Simulation summary

1. clean GaAs(110) (ε_∥ = +3.0%), neutral C atom on As's site, 1.44 nm² simulation cell: r2SCAN+rVV10 (remark: this method missed its lab check) E(top layer) − E(layer 6) -0.13 eV, ΔE_seg(L6→L2), negative for favourable segregation -0.22 eV, ΔE_seg from layer 6 to layer 3, negative when the atom prefers layer 3 0.03 eV, ΔE_seg (L6 → L4), <0 favourable -0.05 eV
2. InSb(110) clean surface, neutral N atom on Sb's site, 1.80 nm² simulation cell: rev-vdW-DF2//r2SCAN+rVV10 (remark: r2SCAN+rVV10 missed its lab check) E(top layer) − E(layer 6) -0.04 eV, ΔE_seg(L6→L2), negative for favourable segregation -0.28 eV, ΔE_seg from layer 6 to layer 3, negative when the atom prefers layer 3 0.09 eV, ΔE_seg (L6 → L4), <0 favourable -0.06 eV